Simulation summary

crystal  system  functional  result
first transition state in the aqueous cleavage of the Si-N bond of Si(NH2)2F-NHSiH3 (a cluster model of silicon nitride) by F⁻  2 further explicit waters, etchant at 1 mol/L, associative path; at this point: Si-O forms and H transfer  ωB97M-V/SMD//B3LYP-D4  Si(central)–N(leaving) Wiberg index 0.77; IAO-derived charge of the silicon center 1.82 e; q_IAO(leaving N) -1.19 e; Wiberg bond index of the forming Si–O bond 0.17
the third transition state in the aqueous cleavage of the Si-N bond of Si(OSiH3)2(NH2)-NHSiH3 (a cluster model of silicon oxynitride) by water (helped by H3PO4)  3 further explicit waters, etchant at 1 mol/L, associative path; at this point: Si-O forms  ωB97M-V/SMD//B3LYP-D4  Si(central)–N(leaving) Wiberg index 0.47; IAO-derived charge of the silicon center 1.83 e; q_IAO(leaving N) -0.93 e; Wiberg bond index of the forming Si–O bond 0.11
second Si–N cleavage intermediate of SiF3-N(SiH3)2 (SiN_x cluster model) in water with H2PO4⁻ as the attacking species  3 further explicit waters, etchant at 1 mol/L, associative path; at this point: adduct  ωB97M-V/SMD//B3LYP-D4  Si(central)–N(leaving) Wiberg index 0.73; IAO-derived charge of the silicon center 1.95 e; q_IAO(leaving N) -1.33 e; new-bond Si–O Wiberg index 0.62
second transition state in the aqueous cleavage of the Si-N bond of Si(OSiH3)3-NHSiH3 (a cluster model of silicon oxynitride) by water  3 further explicit waters, in pure water, associative path; at this point: H transfer  ωB97M-V/SMD//B3LYP-D4  Si(central)–N(leaving) Wiberg index 0.78; IAO-derived charge of the silicon center 1.82 e; q_IAO(leaving N) -1.17 e
first transition state in the aqueous cleavage of the Si-N bond of SiH(NH2)2-NHSiH3 (a cluster model of hydrogen-rich nitride or polysilazane) by F⁻  3 further explicit waters, etchant at 1 mol/L, associative path; at this point: Si-F forms  ωB97M-V/SMD//B3LYP-D4  Si(central)–N(leaving) Wiberg index 0.76; IAO-derived charge of the silicon center 1.49 e; q_IAO(leaving N) -1.19 e; Wiberg bond index of the forming Si–F bond 0.13
fifth intermediate in the aqueous cleavage of the Si-N bond of Si(NH2)3-N(CH3)SiH3 (a cluster model of SiCN) by acid hydrolysis with H3O⁺  3 further explicit waters, etchant at 1 mol/L, associative path; at this point: adduct  ωB97M-V/SMD//B3LYP-D4  Si(central)–N(leaving) Wiberg index 0.48; IAO-derived charge of the silicon center 1.72 e; q_IAO(leaving N) -0.80 e
the fourth transition state in the aqueous cleavage of the Si-N bond of Si(NH2)2F-NHSiH3 (a cluster model of silicon nitride) by HF2⁻  3 further explicit waters, etchant at 1 mol/L, associative path; at this point: H transfer  ωB97M-V/SMD//B3LYP-D4  Si(central)–N(leaving) Wiberg index 0.38; IAO-derived charge of the silicon center 1.86 e; q_IAO(leaving N) -0.93 e
third intermediate in the aqueous cleavage of the Si-N bond of SiH(NH2)2-NHSiH3 (a cluster model of hydrogen-rich nitride or polysilazane) by HF2⁻  3 further explicit waters, etchant at 1 mol/L, associative path; at this point: adduct  ωB97M-V/SMD//B3LYP-D4  Si(central)–N(leaving) Wiberg index 0.41; IAO-derived charge of the silicon center 1.58 e; q_IAO(leaving N) -0.95 e
the first intermediate in the aqueous cleavage of the Si-N bond of Si(NH2)2(OH)-NHSiH3 (a cluster model of silicon nitride) by H3PO4  3 further explicit waters, etchant at 1 mol/L, associative path; at this point: adduct  ωB97M-V/SMD//B3LYP-D4  Si(central)–N(leaving) Wiberg index 0.76; IAO-derived charge of the silicon center 1.76 e; q_IAO(leaving N) -1.18 e
the fifth transition state in the aqueous cleavage of the Si-N bond of Si(NH2)3-NHSiH3 (a cluster model of silicon nitride) by water (helped by NH4⁺)  3 further explicit waters, etchant at 1 mol/L, associative path; at this point: H transfer  ωB97M-V/SMD//B3LYP-D4  Si(central)–N(leaving) Wiberg index 0.41; IAO-derived charge of the silicon center 1.72 e; q_IAO(leaving N) -0.94 e
the fourth transition state in the aqueous cleavage of the Si-N bond of Si(NH2)2F-NHSiH3 (a cluster model of silicon nitride) by H2O2 (keeping its O-O bond)  3 further explicit waters, etchant at 1 mol/L, associative path; at this point: H transfer  ωB97M-V/SMD//B3LYP-D4  Si(central)–N(leaving) Wiberg index 0.78; IAO-derived charge of the silicon center 1.84 e; q_IAO(leaving N) -1.18 e
second intermediate in the aqueous cleavage of the Si-N bond of SiF3-N(SiH3)2 (a cluster model of silicon nitride) by water (helped by H2PO4⁻)  3 further explicit waters, etchant at 1 mol/L, associative path; at this point: adduct  ωB97M-V/SMD//B3LYP-D4  Si(central)–N(leaving) Wiberg index 0.62; IAO-derived charge of the silicon center 1.89 e; q_IAO(leaving N) -1.33 e